Simulation summary

DFT-PBEsol predicts that LaRhSi2(100) surface in P2_1/m, monoclinic (8.8 Å film) has a surface energy of 1.41 J/m².

DFT-HSE06 gives ErGe2Ni2 in I4/mmm, tetragonal a net moment of 0.62 μB per atom.

MS1 predicts that GeIrMgRu(110) surface in F-43m, cubic (4.3 Å film) (remark: doubtful: it includes the strain energy of another functional's geometry) has a surface energy of 1.79 J/m².

HSE06+D3(BJ) predicts that Bi3S2SbTe4 in Pm, monoclinic has a computed widest gap near the Fermi level of 0.769 eV and a computed gap between filled and empty levels of 0.769 eV.